HSE06 on r2SCAN geometries gives a Ga atom (bonded to 6 O; to 5 O without the defect; 2.60 Å from the defect) at interstitial H (charge -1; as a hydroxyl; nearest metals Zn at 2.2 Å, Ga at 2.2 Å, Ga at 2.6 Å, Zn at 2.8 Å and In at 3.1 Å) in amorphous InGaZnO$_4$ (a-InGaZnO$_4$) (remark: such values missed their lab check; a learned potential made the glass; metals trap two of the electrons, and in HSE06 such forms are almost never as stable as charge +1; includes a lasting rearrangement of the glass; the sign means little, as η is near 1) a nuclear quadrupole coupling constant C_Q of ⁷¹Ga of 14.0 MHz.
r2SCAN predicts that a Ga atom (bonded to 5 O; to 4 O without the defect; 3.64 Å from the defect) at an O vacancy (charge 0; the missing O was bonded to 2 In and 1 Ga; nearest metals Ga at 1.6 Å, In at 1.7 Å, In at 2.2 Å, Zn at 2.7 Å and Ga at 2.7 Å) in amorphous In-Ga-Zn oxide (In:Ga:Zn = 1:3:2) (remark: such values missed their lab check; a learned potential made the glass) has a nuclear quadrupole coupling constant C_Q of ⁷¹Ga of 25.6 MHz and an EFG asymmetry parameter η of 0.18.
r2SCAN predicts that a Ga atom (bonded to 5 O at 1.85 to 2.10 Å) in amorphous In-Ga-Zn oxide (In:Ga:Zn = 2:2:1) (defect-free, quenched sample 1) (remark: such values missed their lab check; a learned potential made the glass) has a nuclear quadrupole coupling constant C_Q of ⁷¹Ga of 12.2 MHz and an EFG asymmetry parameter η of 0.66.
r2SCAN with semicore states predicts that a Ga atom (bonded to 5 O at 1.84 to 2.10 Å) in a-InGaZnO (In:Ga:Zn = 2:3:1) (defect-free, melt-quenched sample 2) (remark: such values missed their lab check; a learned potential made the glass) has a nuclear quadrupole coupling constant C_Q of ⁷¹Ga of -24.4 MHz.
HSE06 on r2SCAN geometries predicts that a Ga atom (bonded to 4 O; 3.02 Å from the defect) at an O vacancy holding one H (charge +1; as H on metal; the missing O was bonded to 2 Ga and 2 Zn; nearest metals Ga at 1.9 Å, Zn at 2.1 Å, Zn at 2.5 Å, Ga at 3.0 Å and Zn at 3.1 Å) in a-InGaZnO (In:Ga:Zn = 1:3:6) (remark: such values missed their lab check; a learned potential made the glass) has a nuclear quadrupole coupling constant C_Q of ⁷¹Ga of 22.7 MHz.
r2SCAN gives a Ga atom (bonded to 5 O at 1.91 to 2.07 Å) in amorphous In-Ga-Zn oxide (In:Ga:Zn = 2:1:1) (defect-free, quenched sample 1) (remark: such values missed their lab check; a learned potential made the glass) a nuclear quadrupole coupling constant C_Q of ⁷¹Ga of 13.4 MHz and an EFG asymmetry parameter η of 0.61.
r2SCAN gives a Ga atom (bonded to 4 O; 3.46 Å from the defect) at an O vacancy holding two H (charge 0; as two H on metals; the missing O was bonded to 3 Ga; nearest metals Ga at 1.7 Å, Ga at 1.9 Å, Ga at 2.1 Å, Ga at 2.9 Å and Ga at 3.2 Å) in amorphous Ga$_2$O$_3$ (a-Ga$_2$O$_3$) (remark: such values missed their lab check; a learned potential made the glass) a nuclear quadrupole coupling constant C_Q of ⁷¹Ga of -17.2 MHz and an EFG asymmetry parameter η of 0.20.
r2SCAN predicts that a Ga atom (with a share of the trapped electrons; neighbours O at 1.94, 1.95, 1.97 and 2.19 Å; nearest metal In at 2.81 Å; 1.69 Å from the defect) at an O vacancy holding one H (charge -1; as H on metal; the missing O was bonded to 3 In and 1 Zn; nearest metals Ga at 1.7 Å, In at 1.7 Å, In at 2.5 Å, In at 2.9 Å and Zn at 3.2 Å) in amorphous In-Ga-Zn oxide (In:Ga:Zn = 4:1:1) (remark: such values missed their lab check; a learned potential made the glass; metals trap two of the electrons, and in HSE06 such forms are almost never as stable as charge +1; the sign means little, as η is near 1) has a nuclear quadrupole coupling constant C_Q of ⁷¹Ga of 8.9 MHz and an EFG asymmetry parameter η of 0.81.
LAK on r2SCAN geometries predicts that a Ga atom (bonded to 4 O; 3.23 Å from the defect) at an O vacancy holding one H (charge -1; as H on metal; the missing O was bonded to 2 Ga and 1 Zn; nearest metals Ga at 1.2 Å, Ga at 1.8 Å, Zn at 2.5 Å, Ga at 3.3 Å and Ga at 3.3 Å) in non-crystalline Ga-Zn oxide of metal composition Ga:Zn = 5:1 (remark: such values missed their lab check; a learned potential made the glass; metals trap two of the electrons, and in HSE06 such forms are almost never as stable as charge +1; the sign means little, as η is near 1) has a nuclear quadrupole coupling constant C_Q of ⁷¹Ga of 11.6 MHz.
HSE06 on r2SCAN geometries predicts that a Ga atom (bonded to 4 O; 3.80 Å from the defect) at interstitial H (charge -1; as a hydroxyl; nearest metals Ga at 2.3 Å, Zn at 2.3 Å, Zn at 2.4 Å, Zn at 2.6 Å and Zn at 2.7 Å) in non-crystalline Ga-Zn oxide of metal composition Ga:Zn = 1:2 (remark: such values missed their lab check; a learned potential made the glass; metals trap two of the electrons, and in HSE06 such forms are almost never as stable as charge +1; includes a lasting rearrangement of the glass) has a nuclear quadrupole coupling constant C_Q of ⁷¹Ga of 27.4 MHz.
LAK on r2SCAN geometries gives a Ga atom (bonded to 4 O; 2.34 Å from the defect) at interstitial H (charge -1; as H on metal; nearest metals In at 1.8 Å, Ga at 2.3 Å, Ga at 2.9 Å, In at 3.0 Å and Ga at 3.2 Å) in non-crystalline In-Ga oxide of metal composition In:Ga = 1:1 (remark: such values missed their lab check; a learned potential made the glass; usually not the lowest form at this charge) a nuclear quadrupole coupling constant C_Q of ⁷¹Ga of -24.7 MHz.
HSE06 on r2SCAN geometries gives a Ga atom (bonded to 5 O at 1.80 to 1.99 Å) in amorphous In-Ga-Zn oxide (In:Ga:Zn = 3:1:2) (defect-free, quenched sample 6) (remark: such values missed their lab check; a learned potential made the glass) a nuclear quadrupole coupling constant C_Q of ⁷¹Ga of -6.9 MHz.
r2SCAN predicts that a Ga atom (bonded to 5 O at 1.88 to 2.04 Å) in a-InGaZnO (In:Ga:Zn = 3:2:1) (defect-free, melt-quenched sample 2) (remark: such values missed their lab check; a learned potential made the glass) has a nuclear quadrupole coupling constant C_Q of ⁷¹Ga of -7.3 MHz and an EFG asymmetry parameter η of 0.62.
r2SCAN with semicore states predicts that a Ga atom (bonded to 5 O at 1.89 to 2.03 Å) in non-crystalline In-Ga oxide of metal composition In:Ga = 1:2 (defect-free, melt-quenched sample 1) (remark: such values missed their lab check; a learned potential made the glass) has a nuclear quadrupole coupling constant C_Q of ⁷¹Ga of 11.2 MHz.
LAK on r2SCAN geometries gives a Ga atom (neighbours O at 1.89, 1.90, 1.93 and 1.96 Å; H at 1.74 Å; nearest metal Zn at 2.78 Å; 1.74 Å from the defect) at interstitial H (charge -1; as H on metal; nearest metals Ga at 1.7 Å, Ga at 1.8 Å, In at 2.7 Å, Zn at 3.0 Å and Ga at 3.3 Å) in amorphous In-Ga-Zn oxide (In:Ga:Zn = 2:1:2) (remark: such values missed their lab check; a learned potential made the glass; usually not the lowest form at this charge) a nuclear quadrupole coupling constant C_Q of ⁷¹Ga of 20.7 MHz and an EFG asymmetry parameter η of 0.55.
HSE06 on r2SCAN geometries predicts that a Ga atom (bonded to 4 O; 3.51 Å from the defect) at interstitial H (charge +1; as a hydroxyl; nearest metals Zn at 2.3 Å, Ga at 2.4 Å, Ga at 2.7 Å, Zn at 2.8 Å and Zn at 3.2 Å) in a-InGaZnO (In:Ga:Zn = 1:1:4) (remark: such values missed their lab check; a learned potential made the glass; includes a lasting rearrangement of the glass) has a nuclear quadrupole coupling constant C_Q of ⁷¹Ga of -14.2 MHz.
r2SCAN gives a Ga atom (bonded to 4 O; 3.26 Å from the defect) at an O vacancy holding one H (charge +1; as H on metal; the missing O was bonded to 3 Ga; nearest metals Ga at 1.8 Å, Ga at 2.0 Å, Ga at 2.3 Å, Zn at 3.2 Å and Ga at 3.3 Å) in non-crystalline Ga-Zn oxide of metal composition Ga:Zn = 2:1 (remark: such values missed their lab check; a learned potential made the glass) a nuclear quadrupole coupling constant C_Q of ⁷¹Ga of 13.3 MHz and an EFG asymmetry parameter η of 0.88.
HSE06 on r2SCAN geometries predicts that a Ga atom (bonded to 5 O; 3.84 Å from the defect) at an O vacancy (charge 0; the missing O was bonded to 4 In; nearest metals In at 1.9 Å, In at 2.1 Å, In at 2.2 Å, In at 2.6 Å and In at 3.6 Å) in non-crystalline In-Ga oxide of metal composition In:Ga = 2:1 (remark: such values missed their lab check; a learned potential made the glass; it may ionize in a larger cell; the sign means little, as η is near 1) has a nuclear quadrupole coupling constant C_Q of ⁷¹Ga of -8.0 MHz.
LAK on r2SCAN geometries gives a Ga atom (bonded to 4 O at 1.84 to 1.89 Å) (the higher in coupling of 2 such) in non-crystalline Ga-Zn oxide of metal composition Ga:Zn = 1:1 (defect-free, melt-quenched sample 2) (remark: such values missed their lab check; a learned potential made the glass) a nuclear quadrupole coupling constant C_Q of ⁷¹Ga of 12.6 MHz.
HSE06 on r2SCAN geometries gives a Ga atom (bonded to 4 O; 4.00 Å from the defect) at an O vacancy holding one H (charge +1; as H on metal; the missing O was bonded to 1 In and 2 Zn; nearest metals Zn at 1.8 Å, Zn at 1.9 Å, In at 2.8 Å, Zn at 2.8 Å and Zn at 3.3 Å) in amorphous In-Ga-Zn oxide (In:Ga:Zn = 1:1:2) (remark: such values missed their lab check; a learned potential made the glass; the sign means little, as η is near 1) a nuclear quadrupole coupling constant C_Q of ⁷¹Ga of 18.1 MHz.
LAK on r2SCAN geometries gives a Ga atom (bonded to 5 O; to 4 O without the defect; 3.45 Å from the defect) at an O vacancy holding one H (charge +1; as H on metal; the missing O was bonded to 2 In and 1 Zn; nearest metals In at 2.0 Å, Zn at 2.1 Å, In at 2.1 Å, Ga at 3.5 Å and In at 3.5 Å) in a-InGaZnO (In:Ga:Zn = 4:2:3) (remark: such values missed their lab check; a learned potential made the glass; the sign means little, as η is near 1) a nuclear quadrupole coupling constant C_Q of ⁷¹Ga of 17.6 MHz.
LAK on r2SCAN geometries predicts that a Ga atom (bonded to 5 O; 4.00 Å from the defect) at interstitial H (charge +1; as a hydroxyl; nearest metals Ga at 2.4 Å, In at 2.5 Å, Ga at 2.5 Å, In at 2.6 Å and In at 3.3 Å) in non-crystalline In-Ga oxide of metal composition In:Ga = 3:1 (remark: such values missed their lab check; a learned potential made the glass) has a nuclear quadrupole coupling constant C_Q of ⁷¹Ga of -14.7 MHz.
LAK on r2SCAN geometries predicts that a Ga atom (with a share of the trapped electrons; neighbours O at 1.87, 1.91 and 1.92 Å; nearest metal In at 2.66 Å; 1.61 Å from the defect) at an O vacancy (charge 0; the missing O was bonded to 3 In and 1 Ga; nearest metals Ga at 1.6 Å, In at 1.8 Å, In at 2.4 Å, In at 2.7 Å and In at 3.4 Å) in a-InGaZnO (In:Ga:Zn = 3:1:1) (remark: such values missed their lab check; a learned potential made the glass) has a nuclear quadrupole coupling constant C_Q of ⁷¹Ga of -18.6 MHz and an EFG asymmetry parameter η of 0.67.
LAK on r2SCAN geometries predicts that a Ga atom (bonded to 4 O; 2.73 Å from the defect) at interstitial H (charge -1; as a hydroxyl; nearest metals Zn at 2.4 Å, Zn at 2.4 Å, In at 2.7 Å, In at 2.7 Å and Ga at 2.7 Å) in a-InGaZnO (In:Ga:Zn = 5:1:3) (remark: such values missed their lab check; a learned potential made the glass; it may ionize in a larger cell; metals trap two of the electrons, and in HSE06 such forms are almost never as stable as charge +1; the sign means little, as η is near 1) has a nuclear quadrupole coupling constant C_Q of ⁷¹Ga of 14.0 MHz.